DFT (PBEsol) predicts that V5Ir (space group Cmmm) has a lowest zone-centre optic mode frequency (negative when imaginary) of 177.6 cm^-1.
DFT (PBEsol) gives Mg2SSe (space group R-3m) (+1% biaxial strain in the (0001) plane, other dimensions held) a lowest zone-centre optic mode frequency (negative when imaginary) of 129.5 cm^-1.
PET-OMAD-S (machine-learned potential) predicts that RbKLiRhH6 (space group P3m1) has a lowest zone-centre optic mode frequency (negative when imaginary) of 63.01 cm^-1.
MACE-MPA-0 (machine-learned potential) predicts that Mg3Zn4S5Se2 (space group R3m) has a lowest zone-centre optic mode frequency (negative when imaginary) of 29.08 cm^-1.
DFT (r2SCAN) gives Ag2ZnSnTe4 (space group I-4) (+2.25% biaxial strain in the (001) plane) a lowest zone-centre optic mode frequency (negative when imaginary) of 29.04 cm^-1.
PET-MAD-S 1.6 (machine-learned potential) predicts that Zn2CdAl2 (space group I4/mmm) has a lowest zone-centre optic mode frequency (negative when imaginary) of 40.66 cm^-1.
hybrid DFT (HSE06) gives Fe4Al3GaGe4 (space group I4mm) a lowest zone-centre optic mode frequency (negative when imaginary) of 135.4 cm^-1.
DFT (PBEsol) gives Ru2GeAl (space group P4/mmm) a lowest zone-centre optic mode frequency (negative when imaginary) of 105.6 cm^-1.
DFT (PBEsol) predicts that hexagonal diamond Si (space group P63/mmc) (+3% biaxial strain in the (10-10) plane) has a lowest zone-centre optic mode frequency (negative when imaginary) of 105.7 cm^-1, an orientation-averaged phonon thermal conductivity at 300 K of 89.53 W/(m·K), a κ_ph(300 K) perpendicular to the c axis of 93.16 W/(m·K), a κ_L along the c axis at 300 K of 82.28 W/(m·K) and a mean phonon thermal conductivity κ_ph at 300 K, excluding phonon-isotope scattering of 94.17 W/(m·K). Experimentally, Si (Fd-3m) has a thermal conductivity of 1.45 W/(cm K), or 145 W/(m K) (n-type). Experimentally, unstrained Si (diamond cubic, Fd-3m) has a thermal conductivity of 150 W/(m K) (300 K). Experimentally, unstrained Si (fcc, Fd-3m) has a thermal conductivity of 148 W/(m K) (298 K).
DFT (PBEsol) gives Ag4Zn2Al (space group Cmmm) a lowest zone-centre optic mode frequency (negative when imaginary) of 67.57 cm^-1.
DFT (r2SCAN) predicts that AlCu (space group P6/mmm) has a lowest zone-centre optic mode frequency (negative when imaginary) of 81.29 cm^-1.
DFT (r2SCAN) predicts that calcium dioxide (space group C2/c) has a lowest zone-centre optic mode frequency (negative when imaginary) of 172.0 cm^-1, an orientation-averaged phonon thermal conductivity at 300 K of 14.45 W/(m·K) and a mean phonon thermal conductivity κ_ph at 300 K, excluding phonon-isotope scattering of 14.69 W/(m·K).